Calculated properties

r2SCAN + T-matrix and Boltzmann transport predicts that a substitutional Mn dopant in cubic C (carbon) (Fd-3m, No. 227) (defect density 1e20 cm-3, +1 charge state, 2 unpaired spins, electron-phonon scattering not included) (remark: this method missed its lab check on dopants that give free carriers; leaves out scattering by the defect's spin or reorientation) has a mean phonon-defect scattering rate τ⁻¹ at 4 THz from the force-constant perturbation VK alone of 0.41 ns⁻¹, a mean phonon-defect scattering rate τ⁻¹ at 6 THz from the force-constant perturbation VK alone of 2.4 ns⁻¹, a mean phonon-defect scattering rate τ⁻¹ at 8 THz from the force-constant perturbation VK alone of 9.6 ns⁻¹, a mean phonon-defect scattering rate τ⁻¹ at 12 THz from the force-constant perturbation VK alone of 250 ns⁻¹, a mean phonon-defect scattering rate τ⁻¹ at 16 THz from the force-constant perturbation VK alone of 150 ns⁻¹ and a mean phonon-defect scattering rate τ⁻¹ at 24 THz from the force-constant perturbation VK alone of 100 ns⁻¹.
PBEsol (partly with r2SCAN force constants) + T-matrix and Boltzmann transport predicts that Ga-site vanadium in zincblende gallium(III) arsenide (1×10^20 uncharged defects per cm³, each with 2 unpaired electrons) (remark: the same calculation in r2SCAN missed its lab check; leaves out scattering by the defect's spin or reorientation; from a small supercell, whose images affect the defect strongly) has a mean phonon-defect scattering rate τ⁻¹ at 0.5 THz from the force-constant perturbation VK alone of 0.034 ns⁻¹, a mean phonon-defect scattering rate τ⁻¹ at 1 THz from the force-constant perturbation VK alone of 0.76 ns⁻¹, a mean phonon-defect scattering rate τ⁻¹ at 1.5 THz from the force-constant perturbation VK alone of 7.2 ns⁻¹, a mean phonon-defect scattering rate τ⁻¹ at 2 THz from the force-constant perturbation VK alone of 30 ns⁻¹, a mean phonon-defect scattering rate τ⁻¹ at 3 THz from the force-constant perturbation VK alone of 27 ns⁻¹ and a mean phonon-defect scattering rate τ⁻¹ at 4 THz from the force-constant perturbation VK alone of 2.4 ns⁻¹.
r2SCAN + T-matrix and Boltzmann transport gives a P_O center in indium gallium zinc oxide (R3m) (ordered structure, O site coordinated by 3 Ga and 1 Zn, +1 charge state, P relaxed off-center, electron-phonon scattering neglected, defect concentration 1×10²⁰ cm⁻³) (remark: this method missed its lab check on dopants that give free carriers; the defect's scattering is probably a little low; the real, disordered material conducts heat much less well) a mean phonon-defect scattering rate τ⁻¹ at 0.5 THz from the force-constant perturbation VK alone of 0.039 ns⁻¹, a mean phonon-defect scattering rate τ⁻¹ at 1 THz from the force-constant perturbation VK alone of 0.78 ns⁻¹, a mean phonon-defect scattering rate τ⁻¹ at 1.5 THz from the force-constant perturbation VK alone of 5.6 ns⁻¹, a mean phonon-defect scattering rate τ⁻¹ at 2 THz from the force-constant perturbation VK alone of 40 ns⁻¹, a mean phonon-defect scattering rate τ⁻¹ at 3 THz from the force-constant perturbation VK alone of 71 ns⁻¹ and a mean phonon-defect scattering rate τ⁻¹ at 4 THz from the force-constant perturbation VK alone of 110 ns⁻¹.
PBEsol (partly with r2SCAN force constants) + T-matrix and Boltzmann transport gives a Ge_As center in cubic indium(III) arsenide (F-43m) (-1 charge state, 1 × 10²⁰ defects per cm³, excluding phonon scattering by free carriers) (remark: the same calculation in r2SCAN missed its lab check on dopants that give free carriers; the defect's scattering is probably a little low; the change in the bonds probably reaches beyond the atoms calculated; the host's gap nearly or wholly closes in this functional) a mean phonon-defect scattering rate τ⁻¹ at 0.5 THz from the force-constant perturbation VK alone of 0.016 ns⁻¹, a mean phonon-defect scattering rate τ⁻¹ at 1 THz from the force-constant perturbation VK alone of 0.93 ns⁻¹, a mean phonon-defect scattering rate τ⁻¹ at 1.5 THz from the force-constant perturbation VK alone of 26 ns⁻¹ and a mean phonon-defect scattering rate τ⁻¹ at 2 THz from the force-constant perturbation VK alone of 18 ns⁻¹.
r2SCAN + T-matrix and Boltzmann transport predicts that O on P's site in zinc-blende InP (F-43m) (neutral, 1 unpaired electron, 1e20 defects/cm³) (remark: this method missed its lab check; leaves out scattering by the defect's spin or reorientation) has a mean phonon-defect scattering rate τ⁻¹ at 0.5 THz from the force-constant perturbation VK alone of 0.016 ns⁻¹, a mean phonon-defect scattering rate τ⁻¹ at 1 THz from the force-constant perturbation VK alone of 0.45 ns⁻¹, a mean phonon-defect scattering rate τ⁻¹ at 1.5 THz from the force-constant perturbation VK alone of 4.3 ns⁻¹, a mean phonon-defect scattering rate τ⁻¹ at 2 THz from the force-constant perturbation VK alone of 27 ns⁻¹ and a mean phonon-defect scattering rate τ⁻¹ at 3 THz from the force-constant perturbation VK alone of 13 ns⁻¹.
r2SCAN + T-matrix and Boltzmann transport gives a P_O center in bixbyite indium sesquioxide (charge state +5, off-site P (interstitial–vacancy-like), free-carrier scattering neglected, defect concentration 1×10²⁰ cm⁻³) (remark: this method missed its lab check on dopants that give free carriers; the defect's scattering is probably a little low; rough, as an atom is too loosely held to be harmonic) a mean phonon-defect scattering rate τ⁻¹ at 0.5 THz from the force-constant perturbation VK alone of 7.9 ns⁻¹, a mean phonon-defect scattering rate τ⁻¹ at 1 THz from the force-constant perturbation VK alone of 170 ns⁻¹, a mean phonon-defect scattering rate τ⁻¹ at 1.5 THz from the force-constant perturbation VK alone of 200 ns⁻¹, a mean phonon-defect scattering rate τ⁻¹ at 2 THz from the force-constant perturbation VK alone of 140 ns⁻¹, a mean phonon-defect scattering rate τ⁻¹ at 3 THz from the force-constant perturbation VK alone of 200 ns⁻¹ and a mean phonon-defect scattering rate τ⁻¹ at 4 THz from the force-constant perturbation VK alone of 170 ns⁻¹.
PBEsol (partly with r2SCAN force constants) + T-matrix and Boltzmann transport gives Y on Al's site in α-Al2O3 (R-3c) (neutral, 1e20 defects/cm³) (remark: the same calculation in r2SCAN missed its lab check) a mean phonon-defect scattering rate τ⁻¹ at 2 THz from the force-constant perturbation VK alone of 0.65 ns⁻¹, a mean phonon-defect scattering rate τ⁻¹ at 3 THz from the force-constant perturbation VK alone of 4.1 ns⁻¹, a mean phonon-defect scattering rate τ⁻¹ at 4 THz from the force-constant perturbation VK alone of 20 ns⁻¹, a mean phonon-defect scattering rate τ⁻¹ at 6 THz from the force-constant perturbation VK alone of 150 ns⁻¹, a mean phonon-defect scattering rate τ⁻¹ at 8 THz from the force-constant perturbation VK alone of 120 ns⁻¹ and a mean phonon-defect scattering rate τ⁻¹ at 12 THz from the force-constant perturbation VK alone of 140 ns⁻¹.
PBEsol (partly with r2SCAN force constants) + T-matrix and Boltzmann transport predicts that a P_C center in 3C-silicon carbide (F-43m) (+1 charge state, 1 × 10²⁰ defects per cm³, excluding phonon scattering by free carriers) (remark: the same calculation in r2SCAN missed its lab check on dopants that give free carriers; the defect's scattering is probably a little low) has a mean phonon-defect scattering rate τ⁻¹ at 2 THz from the force-constant perturbation VK alone of 0.034 ns⁻¹, a mean phonon-defect scattering rate τ⁻¹ at 3 THz from the force-constant perturbation VK alone of 0.21 ns⁻¹, a mean phonon-defect scattering rate τ⁻¹ at 4 THz from the force-constant perturbation VK alone of 0.86 ns⁻¹, a mean phonon-defect scattering rate τ⁻¹ at 6 THz from the force-constant perturbation VK alone of 8.2 ns⁻¹, a mean phonon-defect scattering rate τ⁻¹ at 8 THz from the force-constant perturbation VK alone of 76 ns⁻¹ and a mean phonon-defect scattering rate τ⁻¹ at 12 THz from the force-constant perturbation VK alone of 39 ns⁻¹.
r2SCAN + T-matrix and Boltzmann transport predicts that a W_Al center in zincblende aluminum arsenide (F-43m) (defect conc. 1E20/cm3, q = +1, 2 unpaired e⁻, excl. free-carrier scattering) (remark: this method missed its lab check on dopants that give free carriers; the defect's scattering is probably a little low; leaves out scattering by the defect's spin or reorientation) has a mean phonon-defect scattering rate τ⁻¹ at 0.5 THz from the force-constant perturbation VK alone of 0.0073 ns⁻¹, a mean phonon-defect scattering rate τ⁻¹ at 1 THz from the force-constant perturbation VK alone of 0.13 ns⁻¹, a mean phonon-defect scattering rate τ⁻¹ at 1.5 THz from the force-constant perturbation VK alone of 0.75 ns⁻¹, a mean phonon-defect scattering rate τ⁻¹ at 2 THz from the force-constant perturbation VK alone of 2.8 ns⁻¹, a mean phonon-defect scattering rate τ⁻¹ at 3 THz from the force-constant perturbation VK alone of 16 ns⁻¹ and a mean phonon-defect scattering rate τ⁻¹ at 4 THz from the force-constant perturbation VK alone of 22 ns⁻¹.
PBEsol (partly with r2SCAN force constants) + T-matrix and Boltzmann transport predicts that an As_i center in diamond-cubic germanium (Fd-3m) (-1 charge state, 1 × 10²⁰ defects per cm³, excluding phonon scattering by free carriers) (remark: the same calculation in r2SCAN missed its lab check on dopants that give free carriers; from a small supercell, whose images affect the defect strongly; the host's gap nearly or wholly closes in this functional) has a mean phonon-defect scattering rate τ⁻¹ at 0.5 THz from the force-constant perturbation VK alone of 0.19 ns⁻¹, a mean phonon-defect scattering rate τ⁻¹ at 1 THz from the force-constant perturbation VK alone of 5.0 ns⁻¹, a mean phonon-defect scattering rate τ⁻¹ at 1.5 THz from the force-constant perturbation VK alone of 82 ns⁻¹, a mean phonon-defect scattering rate τ⁻¹ at 2 THz from the force-constant perturbation VK alone of 99 ns⁻¹, a mean phonon-defect scattering rate τ⁻¹ at 3 THz from the force-constant perturbation VK alone of 94 ns⁻¹ and a mean phonon-defect scattering rate τ⁻¹ at 4 THz from the force-constant perturbation VK alone of 41 ns⁻¹.
r2SCAN + T-matrix and Boltzmann transport predicts that an In_Mg center in B1 magnesia (+1 charge state, 1 × 10²⁰ defects per cm³, excluding phonon scattering by free carriers) (remark: this method missed its lab check on dopants that give free carriers; the defect's scattering is probably a little low) has a mean phonon-defect scattering rate τ⁻¹ at 2 THz from the force-constant perturbation VK alone of 0.095 ns⁻¹, a mean phonon-defect scattering rate τ⁻¹ at 3 THz from the force-constant perturbation VK alone of 0.44 ns⁻¹, a mean phonon-defect scattering rate τ⁻¹ at 4 THz from the force-constant perturbation VK alone of 1.4 ns⁻¹, a mean phonon-defect scattering rate τ⁻¹ at 6 THz from the force-constant perturbation VK alone of 6.7 ns⁻¹, a mean phonon-defect scattering rate τ⁻¹ at 8 THz from the force-constant perturbation VK alone of 28 ns⁻¹ and a mean phonon-defect scattering rate τ⁻¹ at 12 THz from the force-constant perturbation VK alone of 140 ns⁻¹.
PBEsol (partly with r2SCAN force constants) + T-matrix and Boltzmann transport predicts that a Li_Zn center in wurtzite zinc(II) oxide (P6_3mc) (-1 charge state, 1 × 10²⁰ defects per cm³, excluding phonon scattering by free carriers) (remark: the same calculation in r2SCAN missed its lab check on dopants that give free carriers; the defect's scattering is probably a little low) has a mean phonon-defect scattering rate τ⁻¹ at 1.5 THz from the force-constant perturbation VK alone of 0.49 ns⁻¹, a mean phonon-defect scattering rate τ⁻¹ at 2 THz from the force-constant perturbation VK alone of 1.5 ns⁻¹, a mean phonon-defect scattering rate τ⁻¹ at 3 THz from the force-constant perturbation VK alone of 15 ns⁻¹ and a mean phonon-defect scattering rate τ⁻¹ at 4 THz from the force-constant perturbation VK alone of 15 ns⁻¹.
PBEsol (partly with r2SCAN force constants) + T-matrix and Boltzmann transport gives interstitial H in AlSb (F-43m) (charge -1, no free-carrier scattering, 1e20 defects/cm³) (remark: the same calculation in r2SCAN missed its lab check on dopants that give free carriers; the defect's scattering is probably a little low) a mean phonon-defect scattering rate τ⁻¹ at 0.5 THz from the force-constant perturbation VK alone of 0.049 ns⁻¹, a mean phonon-defect scattering rate τ⁻¹ at 1 THz from the force-constant perturbation VK alone of 1.2 ns⁻¹, a mean phonon-defect scattering rate τ⁻¹ at 1.5 THz from the force-constant perturbation VK alone of 46 ns⁻¹, a mean phonon-defect scattering rate τ⁻¹ at 2 THz from the force-constant perturbation VK alone of 57 ns⁻¹ and a mean phonon-defect scattering rate τ⁻¹ at 3 THz from the force-constant perturbation VK alone of 50 ns⁻¹.
HSE06 (partly with r2SCAN force constants) + T-matrix and Boltzmann transport predicts that interstitial C in diamond cubic Si (Fd-3m) (charge +1, 1 unpaired electron, no free-carrier scattering, 1e20 defects/cm³) (remark: the same calculation in r2SCAN missed its lab check on dopants that give free carriers; leaves out scattering by the defect's spin or reorientation; from a small supercell, whose images affect the defect strongly) has a mean phonon-defect scattering rate τ⁻¹ at 1 THz from the force-constant perturbation VK alone of 0.42 ns⁻¹, a mean phonon-defect scattering rate τ⁻¹ at 1.5 THz from the force-constant perturbation VK alone of 3.0 ns⁻¹, a mean phonon-defect scattering rate τ⁻¹ at 2 THz from the force-constant perturbation VK alone of 20 ns⁻¹, a mean phonon-defect scattering rate τ⁻¹ at 3 THz from the force-constant perturbation VK alone of 110 ns⁻¹, a mean phonon-defect scattering rate τ⁻¹ at 4 THz from the force-constant perturbation VK alone of 100 ns⁻¹ and a mean phonon-defect scattering rate τ⁻¹ at 6 THz from the force-constant perturbation VK alone of 85 ns⁻¹.
HSE06 (partly with r2SCAN force constants) + T-matrix and Boltzmann transport predicts that a La_B center in c-boron nitride (neutral, defect concentration 1 × 10²⁰ cm⁻³) (remark: the same calculation in r2SCAN missed its lab check; from a small supercell, whose images affect the defect strongly) has a mean phonon-defect scattering rate τ⁻¹ at 3 THz from the force-constant perturbation VK alone of 0.73 ns⁻¹, a mean phonon-defect scattering rate τ⁻¹ at 4 THz from the force-constant perturbation VK alone of 2.5 ns⁻¹, a mean phonon-defect scattering rate τ⁻¹ at 6 THz from the force-constant perturbation VK alone of 17 ns⁻¹, a mean phonon-defect scattering rate τ⁻¹ at 8 THz from the force-constant perturbation VK alone of 84 ns⁻¹, a mean phonon-defect scattering rate τ⁻¹ at 12 THz from the force-constant perturbation VK alone of 290 ns⁻¹ and a mean phonon-defect scattering rate τ⁻¹ at 16 THz from the force-constant perturbation VK alone of 170 ns⁻¹.
PBEsol (partly with r2SCAN force constants) + T-matrix and Boltzmann transport gives Zr on Ga's site in beta-Ga2O3 (C2/m) (octahedral Ga site, charge +1, no free-carrier scattering, 1e20 defects/cm³) (remark: the same calculation in r2SCAN missed its lab check on dopants that give free carriers; the defect's scattering is probably a little low) a mean phonon-defect scattering rate τ⁻¹ at 1.5 THz from the force-constant perturbation VK alone of 1.2 ns⁻¹, a mean phonon-defect scattering rate τ⁻¹ at 2 THz from the force-constant perturbation VK alone of 7.3 ns⁻¹, a mean phonon-defect scattering rate τ⁻¹ at 3 THz from the force-constant perturbation VK alone of 60 ns⁻¹, a mean phonon-defect scattering rate τ⁻¹ at 4 THz from the force-constant perturbation VK alone of 62 ns⁻¹ and a mean phonon-defect scattering rate τ⁻¹ at 6 THz from the force-constant perturbation VK alone of 38 ns⁻¹.
PBEsol (partly with r2SCAN force constants) + T-matrix and Boltzmann transport predicts that Mo on Ga's site in zinc-blende GaP (F-43m) (charge -1, no free-carrier scattering, 1e20 defects/cm³) (remark: the same calculation in r2SCAN missed its lab check on dopants that give free carriers; the defect's scattering is probably a little low; from a small supercell, whose images affect the defect strongly) has a mean phonon-defect scattering rate τ⁻¹ at 0.5 THz from the force-constant perturbation VK alone of 0.0025 ns⁻¹, a mean phonon-defect scattering rate τ⁻¹ at 1 THz from the force-constant perturbation VK alone of 0.041 ns⁻¹, a mean phonon-defect scattering rate τ⁻¹ at 1.5 THz from the force-constant perturbation VK alone of 0.33 ns⁻¹, a mean phonon-defect scattering rate τ⁻¹ at 2 THz from the force-constant perturbation VK alone of 3.7 ns⁻¹ and a mean phonon-defect scattering rate τ⁻¹ at 3 THz from the force-constant perturbation VK alone of 33 ns⁻¹.
HSE06 (partly with r2SCAN force constants) + T-matrix and Boltzmann transport predicts that a Sn_Al center in w-aluminum nitride (-1 charge state, 1 × 10²⁰ defects per cm³, excluding phonon scattering by free carriers) (remark: the same calculation in r2SCAN missed its lab check on dopants that give free carriers; the defect's scattering is probably a little low) has a mean phonon-defect scattering rate τ⁻¹ at 2 THz from the force-constant perturbation VK alone of 4.6 ns⁻¹, a mean phonon-defect scattering rate τ⁻¹ at 3 THz from the force-constant perturbation VK alone of 85 ns⁻¹, a mean phonon-defect scattering rate τ⁻¹ at 4 THz from the force-constant perturbation VK alone of 340 ns⁻¹, a mean phonon-defect scattering rate τ⁻¹ at 6 THz from the force-constant perturbation VK alone of 87 ns⁻¹, a mean phonon-defect scattering rate τ⁻¹ at 8 THz from the force-constant perturbation VK alone of 110 ns⁻¹ and a mean phonon-defect scattering rate τ⁻¹ at 12 THz from the force-constant perturbation VK alone of 120 ns⁻¹.
r2SCAN + T-matrix and Boltzmann transport gives a W_B center in cubic boron arsenide (charge state -1, off-site W (interstitial–vacancy-like), free-carrier scattering neglected, defect concentration 1×10²⁰ cm⁻³) (remark: this method missed its lab check on dopants that give free carriers; rough, as its electronic state depends on the k-points) a mean phonon-defect scattering rate τ⁻¹ at 1.5 THz from the force-constant perturbation VK alone of 3.9 ns⁻¹, a mean phonon-defect scattering rate τ⁻¹ at 2 THz from the force-constant perturbation VK alone of 85 ns⁻¹, a mean phonon-defect scattering rate τ⁻¹ at 3 THz from the force-constant perturbation VK alone of 200 ns⁻¹, a mean phonon-defect scattering rate τ⁻¹ at 4 THz from the force-constant perturbation VK alone of 130 ns⁻¹, a mean phonon-defect scattering rate τ⁻¹ at 6 THz from the force-constant perturbation VK alone of 150 ns⁻¹ and a mean phonon-defect scattering rate τ⁻¹ at 8 THz from the force-constant perturbation VK alone of 140 ns⁻¹.
PBEsol (partly with r2SCAN force constants) + T-matrix and Boltzmann transport predicts that Zn on Ga's site in wurtzite GaN (P63mc) (charge -1, no free-carrier scattering, 1e20 defects/cm³) (remark: the same calculation in r2SCAN missed its lab check on dopants that give free carriers; the defect's scattering is probably a little low) has a mean phonon-defect scattering rate τ⁻¹ at 1 THz from the force-constant perturbation VK alone of 0.014 ns⁻¹, a mean phonon-defect scattering rate τ⁻¹ at 1.5 THz from the force-constant perturbation VK alone of 0.069 ns⁻¹, a mean phonon-defect scattering rate τ⁻¹ at 2 THz from the force-constant perturbation VK alone of 0.23 ns⁻¹, a mean phonon-defect scattering rate τ⁻¹ at 3 THz from the force-constant perturbation VK alone of 1.7 ns⁻¹, a mean phonon-defect scattering rate τ⁻¹ at 4 THz from the force-constant perturbation VK alone of 20 ns⁻¹ and a mean phonon-defect scattering rate τ⁻¹ at 6 THz from the force-constant perturbation VK alone of 27 ns⁻¹.
HSE06 (partly with r2SCAN force constants) + T-matrix and Boltzmann transport predicts that a Mg_Hf center in monoclinic hafnium dioxide (-2 charge state, 1 × 10²⁰ defects per cm³, excluding phonon scattering by free carriers) (remark: the same calculation in r2SCAN missed its lab check on dopants that give free carriers; the defect's scattering is probably a little low; the host's anharmonic force constants fit less well than usual) has a mean phonon-defect scattering rate τ⁻¹ at 1.5 THz from the force-constant perturbation VK alone of 7.9 ns⁻¹, a mean phonon-defect scattering rate τ⁻¹ at 2 THz from the force-constant perturbation VK alone of 79 ns⁻¹, a mean phonon-defect scattering rate τ⁻¹ at 3 THz from the force-constant perturbation VK alone of 84 ns⁻¹, a mean phonon-defect scattering rate τ⁻¹ at 4 THz from the force-constant perturbation VK alone of 62 ns⁻¹, a mean phonon-defect scattering rate τ⁻¹ at 6 THz from the force-constant perturbation VK alone of 80 ns⁻¹ and a mean phonon-defect scattering rate τ⁻¹ at 8 THz from the force-constant perturbation VK alone of 74 ns⁻¹.
HSE06 (partly with r2SCAN force constants) + T-matrix and Boltzmann transport gives a Se_Ge center in zincblende Ge0.5Si0.5 (ordered configuration, +1 charge state, spin moment 1 μB, carrier scattering excluded, defect density 1e20 cm⁻³) (remark: the same calculation in r2SCAN missed its lab check on dopants that give free carriers; leaves out scattering by the defect's spin or reorientation; from a small supercell, whose images affect the defect strongly; the real, disordered material conducts heat much less well) a mean phonon-defect scattering rate τ⁻¹ at 0.5 THz from the force-constant perturbation VK alone of 0.089 ns⁻¹, a mean phonon-defect scattering rate τ⁻¹ at 1 THz from the force-constant perturbation VK alone of 1.7 ns⁻¹, a mean phonon-defect scattering rate τ⁻¹ at 1.5 THz from the force-constant perturbation VK alone of 13 ns⁻¹, a mean phonon-defect scattering rate τ⁻¹ at 2 THz from the force-constant perturbation VK alone of 82 ns⁻¹, a mean phonon-defect scattering rate τ⁻¹ at 3 THz from the force-constant perturbation VK alone of 68 ns⁻¹ and a mean phonon-defect scattering rate τ⁻¹ at 4 THz from the force-constant perturbation VK alone of 39 ns⁻¹.
HSE06 (partly with r2SCAN force constants) + T-matrix and Boltzmann transport predicts that a Mg_Be center in wurtzite beryllia (P6_3mc) (-2 charge state, 1 × 10²⁰ defects per cm³, excluding phonon scattering by free carriers) (remark: the same calculation in r2SCAN missed its lab check on dopants that give free carriers; the defect's scattering is probably a little low) has a mean phonon-defect scattering rate τ⁻¹ at 3 THz from the force-constant perturbation VK alone of 110 ns⁻¹, a mean phonon-defect scattering rate τ⁻¹ at 4 THz from the force-constant perturbation VK alone of 430 ns⁻¹, a mean phonon-defect scattering rate τ⁻¹ at 6 THz from the force-constant perturbation VK alone of 110 ns⁻¹, a mean phonon-defect scattering rate τ⁻¹ at 8 THz from the force-constant perturbation VK alone of 210 ns⁻¹, a mean phonon-defect scattering rate τ⁻¹ at 12 THz from the force-constant perturbation VK alone of 230 ns⁻¹ and a mean phonon-defect scattering rate τ⁻¹ at 16 THz from the force-constant perturbation VK alone of 230 ns⁻¹.
HSE06 (partly with r2SCAN force constants) + T-matrix and Boltzmann transport predicts that a B_i center in beta-silicon nitride (+1 charge state, 1 × 10²⁰ defects per cm³, excluding phonon scattering by free carriers) (remark: the same calculation in r2SCAN missed its lab check on dopants that give free carriers; the defect's scattering is probably a little low; this method makes the pure crystal's conductivity far too high) has a mean phonon-defect scattering rate τ⁻¹ at 2 THz from the force-constant perturbation VK alone of 0.74 ns⁻¹, a mean phonon-defect scattering rate τ⁻¹ at 3 THz from the force-constant perturbation VK alone of 13 ns⁻¹, a mean phonon-defect scattering rate τ⁻¹ at 4 THz from the force-constant perturbation VK alone of 13 ns⁻¹, a mean phonon-defect scattering rate τ⁻¹ at 6 THz from the force-constant perturbation VK alone of 120 ns⁻¹, a mean phonon-defect scattering rate τ⁻¹ at 8 THz from the force-constant perturbation VK alone of 110 ns⁻¹ and a mean phonon-defect scattering rate τ⁻¹ at 12 THz from the force-constant perturbation VK alone of 130 ns⁻¹.